[r2SCAN with semicore states] amorphous oxide of In and Ga in the atomic ratio 1:5, Ga atom (bonded to 4 O at 1.83 to 1.95 Å), defect-free, quenched sample 7 (remark: such values missed their lab check; a learned potential made the glass): quadrupole coupling C_Q of ⁷¹Ga = 27.8 MHz
[r2SCAN] amorphous In-Ga oxide (In:Ga = 1:2), Ga atom (bonded to 6 O; 3.71 Å from the defect) at an O vacancy holding two H (charge +2; as one H on metal and a hydroxyl; the missing O was bonded to 2 In and 1 Ga; nearest metals Ga at 1.9 Å, In at 2.7 Å, Ga at 3.0 Å, Ga at 3.2 Å and In at 3.4 Å) (remark: such values missed their lab check; a learned potential made the glass): quadrupole coupling C_Q of ⁷¹Ga = 16.3 MHz, field-gradient asymmetry η = 0.09
[r2SCAN] amorphous oxide of In and Ga in the atomic ratio 2:1, Ga atom (bonded to 5 O; 3.96 Å from the defect) (the lower in coupling of 2 such) at an O vacancy (charge +2; the missing O was bonded to 4 In; nearest metals In at 2.2 Å, In at 2.4 Å, In at 2.6 Å, In at 2.7 Å and In at 3.5 Å) (remark: such values missed their lab check; a learned potential made the glass): quadrupole coupling C_Q of ⁷¹Ga = -27.8 MHz, field-gradient asymmetry η = 0.21
[r2SCAN] amorphous oxide of Ga and Zn in the atomic ratio 1:2, Ga atom (bonded to 4 O; 3.55 Å from the defect) at an O vacancy holding one H (charge -1; as H on metal; the missing O was bonded to 1 Ga and 3 Zn; nearest metals Ga at 1.7 Å, Zn at 1.9 Å, Zn at 2.1 Å, Zn at 2.3 Å and Ga at 3.5 Å) (remark: such values missed their lab check; a learned potential made the glass; metals trap two of the electrons, and in HSE06 such forms are almost never as stable as charge +1): quadrupole coupling C_Q of ⁷¹Ga = -4.1 MHz, field-gradient asymmetry η = 0.40
[r2SCAN with semicore states] amorphous Ga-Zn oxide (Ga:Zn = 5:1), Ga atom (bonded to 5 O at 1.89 to 2.01 Å), defect-free, quenched sample 8 (remark: such values missed their lab check; a learned potential made the glass; the sign means little, as η is near 1): quadrupole coupling C_Q of ⁷¹Ga = 12.9 MHz
[r2SCAN] amorphous oxide of Ga and Zn in the atomic ratio 2:1, Ga atom (neighbours O at 1.83, 1.85, 1.87 and 1.88 Å; nearest metal Ga at 2.87 Å; 3.97 Å from the defect) at interstitial H (charge +1; as a hydroxyl; nearest metals Ga at 2.3 Å, Ga at 2.4 Å, Ga at 2.6 Å, Zn at 2.6 Å and Zn at 3.0 Å) (remark: such values missed their lab check; a learned potential made the glass): quadrupole coupling C_Q of ⁷¹Ga = -6.7 MHz, field-gradient asymmetry η = 0.36
[HSE06 on r2SCAN geometries] Ga2O3 in the amorphous state, Ga atom (bonded to 4 O; 3.60 Å from the defect) at an O vacancy (charge +2; the missing O was bonded to 3 Ga; nearest metals Ga at 1.9 Å, Ga at 2.2 Å, Ga at 2.9 Å, Ga at 3.0 Å and Ga at 3.2 Å) (remark: such values missed their lab check; a learned potential made the glass; includes a lasting rearrangement of the glass): quadrupole coupling C_Q of ⁷¹Ga = 11.8 MHz
[HSE06 on r2SCAN geometries] amorphous phase of InGaZnO4 (3 K/ps quench), Ga atom (bonded to 4 O; 3.91 Å from the defect) at an O vacancy holding two H (charge +2; as one H on metal and a hydroxyl; the missing O was bonded to 2 In and 2 Zn; nearest metals In at 2.1 Å, In at 2.1 Å, Zn at 2.2 Å, Zn at 2.5 Å and Ga at 3.4 Å) (remark: such values missed their lab check; a learned potential made the glass): quadrupole coupling C_Q of ⁷¹Ga = 12.6 MHz
[HSE06 on r2SCAN geometries] a-InGaZnO (In:Ga:Zn = 3:2:1), Ga atom (with a share of the trapped electrons; neighbours O at 1.88, 1.91 and 1.94 Å; nearest metal Ga at 2.38 Å; 1.73 Å from the defect) at an O vacancy holding one H (charge -1; as H on metal; the missing O was bonded to 2 In and 2 Ga; nearest metals Ga at 1.6 Å, Ga at 1.7 Å, In at 2.5 Å, In at 2.9 Å and In at 3.5 Å) (remark: such values missed their lab check; a learned potential made the glass; metals trap two of the electrons, and in HSE06 such forms are almost never as stable as charge +1; includes a lasting rearrangement of the glass; the sign means little, as η is near 1): quadrupole coupling C_Q of ⁷¹Ga = 24.2 MHz, field-gradient asymmetry η = 0.98
[r2SCAN with semicore states] a-InGaZnO (In:Ga:Zn = 1:2:1), Ga atom (bonded to 4 O at 1.83 to 2.00 Å), defect-free, quenched sample 6 (remark: such values missed their lab check; a learned potential made the glass): quadrupole coupling C_Q of ⁷¹Ga = 29.3 MHz
[r2SCAN] a-InGaZnO (In:Ga:Zn = 5:1:6), Ga atom (bonded to 5 O; to 4 O without the defect; 2.70 Å from the defect) at interstitial H (charge -1; as a hydroxyl; nearest metals Zn at 2.5 Å, Zn at 2.6 Å, Ga at 2.7 Å, In at 2.7 Å and In at 2.8 Å) (remark: such values missed their lab check; a learned potential made the glass; it may ionize in a larger cell; metals trap two of the electrons, and in HSE06 such forms are almost never as stable as charge +1; includes a lasting rearrangement of the glass): quadrupole coupling C_Q of ⁷¹Ga = 21.2 MHz, field-gradient asymmetry η = 0.05
[HSE06 on r2SCAN geometries] a-InGaZnO (In:Ga:Zn = 1:4:1), Ga atom (bonded to 4 O; 3.65 Å from the defect) at an O vacancy (charge 0; the missing O was bonded to 1 In, 1 Ga and 2 Zn; nearest metals Zn at 1.7 Å, In at 1.7 Å, Zn at 1.8 Å, Ga at 2.4 Å and Ga at 3.6 Å) (remark: such values missed their lab check; a learned potential made the glass): quadrupole coupling C_Q of ⁷¹Ga = 25.1 MHz
[LAK on r2SCAN geometries] amorphous Ga-Zn oxide (Ga:Zn = 1:1), Ga atom (bonded to 4 O at 1.83 to 1.85 Å), defect-free, quenched sample 5 (remark: such values missed their lab check; a learned potential made the glass): quadrupole coupling C_Q of ⁷¹Ga = -11.1 MHz
[LAK on r2SCAN geometries] a-InGaZnO (In:Ga:Zn = 4:1:1), Ga atom (bonded to 4 O; 3.14 Å from the defect) at interstitial H (charge -1; as H on metal; nearest metals Ga at 1.6 Å, Zn at 1.8 Å, In at 2.5 Å, Zn at 2.7 Å and Ga at 3.1 Å) (remark: such values missed their lab check; a learned potential made the glass; usually not the lowest form at this charge; includes a lasting rearrangement of the glass; the sign means little, as η is near 1): quadrupole coupling C_Q of ⁷¹Ga = 12.0 MHz
[LAK on r2SCAN geometries] a-InGaZnO (In:Ga:Zn = 2:3:1), Ga atom (bonded to 4 O; 3.90 Å from the defect) at an O vacancy (charge 0; the missing O was bonded to 1 In, 1 Ga and 1 Zn; nearest metals In at 1.8 Å, Ga at 2.0 Å, Zn at 2.2 Å, In at 3.3 Å and In at 3.5 Å) (remark: such values missed their lab check; a learned potential made the glass; includes a lasting rearrangement of the glass): quadrupole coupling C_Q of ⁷¹Ga = 19.9 MHz
[LAK on r2SCAN geometries] a-InGaZnO (In:Ga:Zn = 1:1:2), Ga atom (bonded to 4 O; 3.70 Å from the defect) at an O vacancy (charge +2; the missing O was bonded to 2 In and 1 Ga; nearest metals In at 2.3 Å, In at 2.3 Å, Ga at 3.2 Å, Ga at 3.3 Å and Ga at 3.3 Å) (remark: such values missed their lab check; a learned potential made the glass; includes a lasting rearrangement of the glass): quadrupole coupling C_Q of ⁷¹Ga = 8.3 MHz
[HSE06 on r2SCAN geometries] a-InGaZnO (In:Ga:Zn = 2:1:3), Ga atom (bonded to 5 O; 2.84 Å from the defect) at an O vacancy holding one H (charge -1; as H on metal; the missing O was bonded to 1 In and 2 Zn; nearest metals Zn at 1.2 Å, In at 1.8 Å, Zn at 2.0 Å, Zn at 3.2 Å and Zn at 3.3 Å) (remark: such values missed their lab check; a learned potential made the glass; it may ionize in a larger cell; metals trap two of the electrons, and in HSE06 such forms are almost never as stable as charge +1): quadrupole coupling C_Q of ⁷¹Ga = 13.2 MHz
[HSE06 on r2SCAN geometries] a-InGaZnO (In:Ga:Zn = 1:3:6), Ga atom (neighbours O at 1.80, 1.86 and 1.92 Å; H at 1.62 Å; nearest metal Zn at 2.89 Å; 1.6 Å from the defect) at an O vacancy holding two H (charge +2; as one H on metal and a hydroxyl; the missing O was bonded to 1 Ga and 3 Zn; nearest metals Ga at 1.6 Å, Zn at 2.1 Å, Zn at 2.1 Å, Zn at 2.6 Å and In at 3.4 Å) (remark: such values missed their lab check; a learned potential made the glass): quadrupole coupling C_Q of ⁷¹Ga = -18.4 MHz, field-gradient asymmetry η = 0.82
[r2SCAN] a-InGaZnO (In:Ga:Zn = 2:1:2), Ga atom (bonded to 4 O; 2.72 Å from the defect) at interstitial H (charge -1; as a hydroxyl; nearest metals In at 2.6 Å, In at 2.7 Å, Ga at 2.7 Å, In at 2.8 Å and In at 3.0 Å) (remark: such values missed their lab check; a learned potential made the glass; it may ionize in a larger cell; metals trap two of the electrons, and in HSE06 such forms are almost never as stable as charge +1; includes a lasting rearrangement of the glass): quadrupole coupling C_Q of ⁷¹Ga = 32.6 MHz, field-gradient asymmetry η = 0.28